Compound & Symmetry & System & Theory & Remark & Result & experiment \\
\hline
delta-Al$_{3}$Pd$_{2}$ & P$\bar{3}$m1, #164 & - & r2SCAN & - & lattice constant a 4.220 Å; lattice constant c 5.155 Å; density 6.136 g/cm³; mean distance to the nearest neighbour 2.530 Å; mean distance from Pd to its 11 nearest neighbours 2.686 Å & a = 4.216, c = 5.166 Å (hexagonal, X-ray diffraction), density 6.132 g/cm³ (X-ray) \\
triclinic CdPb$_{2}$S$_{2}$Se & P1, #1 & Te replacing Se, 1-in-5 replacement & r2SCAN & - & lattice constant a 4.276 Å; lattice constant b 4.463 Å; lattice constant c 9.128 Å; mean distance from the doped site to its 6 nearest neighbours 3.168 Å; change in volume per atom 2.035 % & - \\
LaInAl & P31m & Sn substituting for In, 1 in 9 & r²SCAN+SOC & doubtful: it includes the strain energy of another functional's geometry & substitution energy -0.12 eV & - \\
monoclinic Nb$_{3}$Ti$_{3}$Zr (010) & P2$_{1}$/m, #11 & d$_{slab}$ = 11.8 Å & HSE06 & doubtful: it includes the strain energy of another functional's geometry & surface energy 2.06 J/m² & - \\
monoclinic CrUO$_{4}$ (001) & P2$_{1}$/c, #14 & d$_{slab}$ = 10.7 Å & HSE06 & - & electron affinity 2.46 eV & - \\
SrCa3Ge2 & Pmc21 & - & TM & doubtful: it includes the strain energy of another functional's geometry & energy of formation -0.63 eV per atom & - \\
tetragonal Ni$_{3}$Fe$_{2}$Mn (101) & P4/mmm, #123 & d$_{slab}$ = 9.5 Å & LDA & - & work function 4.40 eV & - \\
hexagonal In$_{6}$Au$_{4}$Ba & P$\bar{6}$m2, #187 & - & r2SCAN & - & lattice constant a 8.224 Å; lattice constant c 4.420 Å & - \\